- Zr5CuSn3 in P6_3/mcm, no. 193, (10-12) surface: r2SCAN γ_surf 1.63 J m⁻²
- Ru2ZrSb in I4/mmm, no. 139, (112) surface: r2SCAN γ_surf 1.27 J m⁻²
- Cs2SnO3 in Cmcm, (110) surface: vdW-DF-cx γ_surf 0.42 J m⁻²
- La2RuPdGe2 in Pmmn, no. 59, (001) surface: r²SCAN+rVV10 γ_surf 0.79 J m⁻²
- BaSeS in Cc, no. 9, (10-1) surface: r²SCAN+rVV10 γ_surf 0.35 J m⁻²
- BaNiPb3 in I4mm, no. 107, (101) surface, without spin polarization: r²SCAN+rVV10 γ_surf 0.84 J m⁻²
- LaPdGe in P6_3/mmc, no. 194, (11-23) surface: r2SCAN γ_surf 1.12 J m⁻²
- L12 VRh3, (111) surface: r²SCAN+rVV10 γ_surf 2.85 J m⁻²
- alpha-Zr2N2S, (01-12) surface: r²SCAN+rVV10 γ_surf 1.41 J m⁻²
- KLaCu2Sb2 in P-3m1, no. 164, (0001) surface: r2SCAN γ_surf 0.42 J m⁻²
- half-Heusler LuAuSn, (110) surface: r²SCAN+rVV10 γ_surf 1.61 J m⁻²
- CsRbPtGe in R3m, no. 160, (0001) surface: r²SCAN+rVV10 γ_surf 0.16 J m⁻²
- Y3Pb in Pm-3m, no. 221, (100) surface: PBE γ_surf 0.87 J m⁻²
- AgAlGeSe4 in I-4, no. 82, (211) surface: r²SCAN+rVV10 (remark: may be polar) γ_surf 0.59 J m⁻²
- Y2RuPd in Fm-3m, no. 225, (211) surface: r2SCAN γ_surf 1.55 J m⁻²
- OsAl12 in Im-3, no. 204, (310) surface: r2SCAN γ_surf 1.20 J m⁻²
- K2Zr11NbTe8 in Cmmm, no. 65, (001) surface: r2SCAN γ_surf 0.23 J m⁻²
- BaBe2Se3 in Cmcm, no. 63, (221) surface: r²SCAN+rVV10 γ_surf 0.48 J m⁻²
- ZrIr4AuAl2 in P4/mmm, (112) surface: r2SCAN γ_surf 2.16 J m⁻²
- AcThB2C2 in P-1, no. 2, (021) surface: r2SCAN γ_surf 0.86 J m⁻²
- WPt in Pmma, no. 51, (001) surface: PBE γ_surf 2.20 J m⁻²
- CaYSi2 in Pmma, (001) surface: r2SCAN γ_surf 0.55 J m⁻²
- CsAcBe4N4 in P4/nbm, no. 125, (001) surface, another cut of the same face: r²SCAN+rVV10 (remark: may be polar) γ_surf 0.95 J m⁻²
- Na3Ca2TaO6 in Fddd, no. 70, (103) surface: r²SCAN+rVV10 γ_surf 0.94 J m⁻²